At the r²SCAN level, a K substitutional on Ba (K(Ba)) in hexagonal Ba2H3NO6 (P-62m) (1 in 4) shows a lattice constant a of 6.904 Å, a lattice constant c of 3.801 Å, a mean distance from the doped site to its 15 nearest neighbours of 2.934 Å and a change in volume per atom of -0.807 %.
At the PBEsol level, the TiAl3-type Ga3Ta (100) surface (7.6 Å film) shows a mean distance to the nearest neighbour of 2.669 Å, a distance between the film's outermost nuclei of 6.074 Å and a shortest distance between two atoms of 2.613 Å.
According to PBEsol, orthorhombic NbS4V (Cmmm) has a formation energy of -0.90 eV/atom.
At the PBEsol level, the NiAs-type TeZr (11-20) surface (P63/mmc) (3.7 Å film) shows a density of states within about 0.4 eV of the Fermi level of 1.189 states/eV per atom.
According to PBEsol, a neutral Ge-on-Sb antisite (next to 6 Te) in a sheet of GeSb2Se2Te2 (28-atom cell) (remark: doubtful) has a work function of 5.68 eV.
According to PET-OMat-S (machine-learned potential), the neutral Sb vacancy (V(Sb)) (site 1 of 2) in a sheet of GeSb2Te4 (28-atom cell, from the pure elements) has a formation energy of 0.59 eV.
At the r2SCAN+D3(BJ)-ATM level, the (100) surface of HfTiGeSi3 (C2) (6.5 Å film) shows a surface energy of 1.98 J/m2.
At the PBE+D3(BJ) level, a S substitutional on Se (S(Se)) (site 2 of 4) in orthorhombic Hf3Se8W (Pmm2) (1 in 16) shows a substitution energy of -0.55 eV.
According to r²SCAN, the neutral O vacancy (V(O)) in corundum (Al2O3) (40-atom cell, Al-rich) has a formation energy of 1.94 eV.
According to PBE, the rhombohedral C2VZr (10-10) surface (R-3m) (5.4 Å film) has a density of states within about 0.2 eV of the Fermi level of 0.520 states/eV per atom.
At the PBEsol level, the tetragonal CuO (101) surface (P42/mmc) (10.1 Å film) shows a surface energy of 0.73 J/m2.
According to BLYP, the tetragonal O2Zr (100) surface (P42/nmc) (9.0 Å film) (remark: doubtful: it includes the strain energy of another functional's geometry) has a surface energy of 1.18 J/m2. Experimentally, O2Zr (tetragonal, P42/nmc) has a mean surface energy of 0.9 J/m² (nanostructure, surface enthalpy, nanocrystalline samples, area from XRD crystallite size, oxide melt solution calorimetry).
According to PBEsol, the cubic F6NaP (001) surface (Fm-3m) (7.8 Å film) has a surface energy of 0.09 J/m2.
At the PBE level, the (100) surface of MnP-type PdSi (Pnma) (8.4 Å film) shows a surface energy of 1.48 J/m2.
According to PBE, cubic AgPb (Pm-3m) has a volume of 24.6 Å³/atom.
According to PBEsol, a Ge substitutional on Al (Ge(Al)) in tetragonal AlCsO2 (I41/amd) (under -1% of biaxial strain in the (001) plane, 1 in 8) (remark: doubtful: a missing or small moment may come from starting with too little spin, or none) has a substitution energy of 5.69 eV.
According to r²SCAN, In substituting for Si (site 5 of 7) in SnSi7C8 (Cm) (1 in 14) has a lattice constant a of 21.54 Å, a lattice constant b of 3.158 Å, a lattice constant c of 5.496 Å, a mean distance from the doped site to its 4 nearest neighbours of 2.145 Å and a change in volume per atom of 3.016 %.
At the rev-vdW-DF2 level, an As substitutional on S (As(S)) (site 3 of 4) in rhombohedral GeS4Sb2 (R3m) (1 in 16) shows a substitution energy of 1.12 eV.
According to RPBE, the neutral Mg vacancy (V(Mg)) in orthorhombic B4MgSc (Pmmm) (24-atom cell, from the pure elements) (remark: doubtful: it includes the strain energy of another functional's geometry) has a formation energy of 2.41 eV.
According to r²SCAN, tetragonal KNa2S4Sb (I-42m) (remark: doubtful) has an electron effective mass of 0.93 m_e.
At the AM05 level, monoclinic Cd4HgMgS6 (Cm) shows a volume of 25.0 Å³/atom.
At the r2SCAN+D4 level, InGaSSe (R3m) shows a theoretical smallest direct gap of 1.196 eV.
At the LDA level, the rocksalt BrRb (110) surface (Fm-3m) (14.5 Å film) shows an ionization potential of 5.32 eV.
According to PBEsol, the monoclinic O3SSr (010) surface (P21/m) (7.9 Å film) has a theoretical band gap of 3.97 eV.